DFT results

Co5Cu2 (11-20) [No. 166], 6.2 Å thick film
functional: DFT (r2SCAN)
surface formation energy: 2.35 J/m²

Sc2In3 [P4/m], (100) surface, 17.7 Å film
functional: DFT-PBEsol
surface formation energy: 1.15 J/m²

Ti2InN (11-20) [No. 160], 6.1 Å thick film
functional: DFT (r2SCAN)
surface formation energy: 1.85 J/m²

L12 Au3Cu (311), 7.2 Å thick film
functional: EAM (force field)
surface formation energy: 1.51 J/m²

BaScAuSe3 (010) [No. 11], 10.2 Å thick film
functional: DFT-PBEsol
surface formation energy: 0.57 J/m²

MgRuNiGa [F-43m], (110) surface, 4.2 Å film
functional: optB86b-vdW
remark: doubtful: it includes the strain energy of another functional's geometry
surface formation energy: 1.61 J/m²

YSc2S3 (10-10) [No. 164], 12.9 Å thick film
functional: DFT (r2SCAN)
surface formation energy: 1.21 J/m²

MoPt5Cu4 (110) [No. 123], 7.8 Å thick film
functional: EAM (force field)
surface formation energy: 2.39 J/m²

Pt5Au4 [I4/mmm], (110) surface, 12.0 Å film
functional: r2SCAN+SOC
surface formation energy: 1.47 J/m²

Ni3Bi2Te2 (001) [No. 12], 11.5 Å thick film
functional: r2SCAN+rVV10
surface formation energy: 0.56 J/m²

Hf4TiZn5 (110) [No. 123], 6.8 Å thick film
functional: DFT-PBEsol
surface formation energy: 1.99 J/m²

AlB2-type BaGa2 (11-20), 13.1 Å thick film
functional: TM
remark: doubtful: it includes the strain energy of another functional's geometry
surface formation energy: 0.97 J/m²

CrMoCN (11-20) [No. 156], 7.0 Å thick film
functional: PET-OMat-S (machine-learned potential)
surface formation energy: 2.12 J/m²

Ca3ZnAl3Sn2 (10-10) [No. 189], 12.6 Å thick film
functional: SCAN+rVV10
remark: doubtful: it includes the strain energy of another functional's geometry
surface formation energy: 0.92 J/m²

Hf2Se [P63/mmc], (10-10) surface, 11.8 Å film
functional: optB88-vdW
remark: doubtful: it includes the strain energy of another functional's geometry
surface formation energy: 2.24 J/m²

Zr6ZnSb2 (10-10) [No. 189], 13.2 Å thick film
functional: DFT-PBEsol
surface formation energy: 1.77 J/m²

Gd2ZrO5 (001) [No. 63], 10.9 Å thick film
functional: DFT-PBEsol
surface formation energy: 1.24 J/m²

La4RuAu [C2/c], (100) surface, 8.3 Å film
functional: r2SCAN+SOC
remark: doubtful: it includes the strain energy of another functional's geometry
surface formation energy: 0.85 J/m²

orthorhombic nickel monosilicide (001) [No. 62], 5.5 Å thick film
functional: PET-OMat-S (machine-learned potential)
surface formation energy: 1.79 J/m²

HfAs [Cmcm], (110) surface, 10.0 Å film
functional: DFT (r2SCAN)
surface formation energy: 1.60 J/m²

Pt4Cu5 [I4/mmm], (001) surface, 5.7 Å film
functional: hybrid DFT (HSE06)
remark: doubtful: it includes the strain energy of another functional's geometry
surface formation energy: 1.80 J/m²

PtGaAl4 (110) [No. 141], 10.5 Å thick film
functional: PET-OMat-S (machine-learned potential)
surface formation energy: 1.10 J/m²

trigonal potassium hexahydridosilicate (11-20), 7.9 Å thick film
functional: DFT (LDA)
remark: doubtful: it includes the strain energy of another functional's geometry
surface formation energy: 0.50 J/m²

Nb2Pd (100) [No. 140], 6.3 Å thick film
functional: BEEF-vdW
remark: doubtful: it includes the strain energy of another functional's geometry
surface formation energy: 1.90 J/m²

HfZrNb2Sn2 (100) [No. 107], 6.0 Å thick film
functional: SOGGA
remark: doubtful: it includes the strain energy of another functional's geometry
surface formation energy: 2.24 J/m²

CdZn3Se2Te2 (010) [No. 8], 10.5 Å thick film
functional: mBEEF
remark: doubtful: it includes the strain energy of another functional's geometry
surface formation energy: 0.23 J/m²

lithium iodide (110) [No. 225], 8.4 Å thick film
functional: hybrid DFT (HSE06)
surface formation energy: 0.15 J/m²

Sc3Zr [P63/mmc], (0001) surface, 7.6 Å film
functional: DFT-PBEsol
surface formation energy: 1.45 J/m²

HfZr2 (001) [No. 63], 5.1 Å thick film
functional: DFT-PBEsol
surface formation energy: 1.72 J/m²

LaY3In2 (110) [No. 26], 9.3 Å thick film
functional: HSE12
remark: doubtful: it includes the strain energy of another functional's geometry
surface formation energy: 1.05 J/m²

ZrWCoSi2 [I-4m2], (100) surface, 5.6 Å film
functional: DFT-PBEsol
surface formation energy: 2.26 J/m²

Hf2Mn3Ge (10-10) [No. 194], 8.5 Å thick film
functional: HISS
remark: doubtful: it includes the strain energy of another functional's geometry
surface formation energy: 1.81 J/m²